First-principles data

With r2SCAN meta-GGA, we obtain for the (001) surface of Ba<sub>8</sub>Ca (I4/mmm) (9.4 Å film) a vacuum work function of 2.28 eV.

Calculations on the (11-20) surface of TiCoSi<sub>4</sub> (R-3m) (5.4 Å film) with DFT-LDA (remark: doubtful: it includes the strain energy of another functional's geometry) yield an E<sub>surf</sub> of 2.01 J/m^2.

With HSE06 hybrid DFT, we obtain for CuZn<sub>2</sub>Al (I4/mmm) a DOS near E<sub>F</sub> (about ±0.4 eV) of 0.271 states/eV per atom.

Calculations on the (110) surface of SrLaAgIn (F-43m) (8.2 Å film) with vdW-DF yield a vacuum work function of 2.48 eV.

With rMS-RPBEl, we obtain for W substituting for Hf in HfCoGe2 (P4/nmm) (1 in 8) (remark: doubtful: it includes the strain energy of another functional's geometry) a ΔE<sub>sub</sub> of 2.43 eV.

With r2SCAN meta-GGA, we obtain for S substituting for O (next to 2 Cu) in Ca2CuO3 (Immm) (1 in 15) a DOS near E<sub>F</sub> (about ±0.4 eV) of 0.129 states/eV per atom.

With HISS, we obtain for a film with its surfaces parallel to the (110) planes of TiTaMnIr (about 9 Å thick, with Pt for the outermost Ir) a vacuum work function of 4.72 eV.

With DFT (PBEsol), we obtain for MgAl<sub>2</sub>Se<sub>2</sub>Te<sub>2</sub> (C2) a bulk elastic modulus of 33 GPa.